First-principles data

Formula & Space group & Theory & Result \\
\hline
FeCo$_3$Al$_4$ & P4/mmm & mBEEF & electronic density of states near the Fermi level (within about 0.4 eV) 0.372 states/eV per atom; spin polarisation in the vicinity of the Fermi level -25.12 %; maximum local spin moment 0.383 μ_B \\
RuRh$_4$ & R$\bar{3}$m & r²SCAN+SOC & enthalpy of formation 0.01 eV atom⁻¹ \\